- CaInN, (100) film, about 11 Å thick (on the ordered crystal's own axes), with Hg for the outermost In: HSE06 DOS within ~0.2 eV of E_F 0.245 states/eV per atom
- trigonal RhSrO6I (P312, no. 149): PBEsol lowest optical phonon frequency at Γ (imaginary shown as negative) 126.0 cm⁻¹
- monoclinic Sn2Hf2S7Se (Pm, no. 6), neutral Se-on-Sn antisite (Se_Sn) (next to 6 S), 24-atom cell, from the pure elements: rVV10 energy of formation 1.8 eV
- orthorhombic Cu4AgPt3 (Pmm2, no. 25): SevenNet-l3i5 (machine-learned potential) formation energy per atom -0.1 eV/atom
- In4AlAs5 (I-4), (100) surface, 19.0 Å film: r2SCAN+rVV10 surface energy per unit area 1.0 J/m2
- hexagonal Fe2Mn3Ge3 (P6_3/mcm, no. 193): LDA DOS within ~0.4 eV of E_F 0.837 states/eV per atom, spin polarisation near the Fermi level -48.58 %, maximum site-projected spin moment 3.064 μB
- monoclinic Sn6AuPdSb2 (100) (C2, no. 5), 11.6 Å film: PET-MAD-S 1.6 (machine-learned potential) (remark: doubtful: the cells may differ in a second way, such as a distortion that only some of them made, so their differences needn't come from the stated change) surface energy per unit area 0.3 J/m2
- AgGa7 (Fm-3m), neutral Ag-on-Ga antisite (next to 2 Ag and 10 Ga), 32-atom cell, Ga-rich: SOGGA (remark: doubtful: it includes the strain energy of another functional's geometry) energy of formation -0.1 eV
- HfTiInAl (I4/mmm): r2SCAN+rVV10+SOC mean atomic volume 19 Å³/atom
- tetragonal Nb2TiSb (P4_2/mmc, no. 131), neutral Nb vacancy (V_Nb), 32-atom cell, from the pure elements: r2SCAN+SOC (remark: doubtful: it includes the strain energy of another functional's geometry) energy of formation 1.7 eV
- rhombohedral Ni2Ru5 (11-20) (R-3m, no. 166), 4.0 Å film: HSE03 DOS within ~0.2 eV of E_F 0.997 states/eV per atom
- cubic IrV7 (Im-3m, no. 229): mBEEF (remark: doubtful: the cell isn't fully relaxed) mean atomic volume 13 Å³/atom
- monoclinic PtSn2TaSe8 (Pm, no. 6): SOGGA DOS within ~0.4 eV of E_F 0.256 states/eV per atom
- tetragonal AlNi8 (001) (I4/mmm, no. 139), 7.0 Å film: EAM (force field) surface energy per unit area 2.0 J/m2
- tetragonal Re4YSi2 (P4_2/mnm, no. 136), Pb on the Si site (Pb_Si), 1 in 8: r2SCAN substitution energy E_sub 4.0 eV
- monoclinic Mo2S3Te (P2/m, no. 10): PET-OMat-S+D3(BJ) (machine-learned potential) formation energy per atom -0.8 eV/atom